1. Pt$_2$S$_3$Se (#12), isolated sheet, number of layers: 1: DFT-LDA (remark: doubtful) hole mass (harmonic mean over directions) 0.680 m_e
2. MgSe$_4$SiTl$_2$ (#121): HSEsol hole mass (harmonic mean over directions) 0.552 m_e